Computed values

| Formula | Symmetry | Theory | Result |
|---|---|---|---|
| Ru$_5$V$_4$Hf | P4/mmm, No. 123 | DFT (r2SCAN) | ρ × λ (worst axis) 36.0 ×10⁻¹⁶ Ω m² |
| GaY$_3$S | Cmcm, No. 63 | r²SCAN+rVV10 | ρ × λ (worst axis) 52.3 ×10⁻¹⁶ Ω m²; spin polarization of the current 18 % |
| AlMn$_5$Ti$_2$B$_2$ | P4/mbm, No. 127 | DFT (r2SCAN) | ρ × λ (worst axis) 51.9 ×10⁻¹⁶ Ω m²; spin polarization of the current 28 % |
| Au$_4$Ag$_2$MgSr | R$\bar{3}$m, No. 166 | DFT (r2SCAN) | ρ × λ (worst axis) 21.2 ×10⁻¹⁶ Ω m² |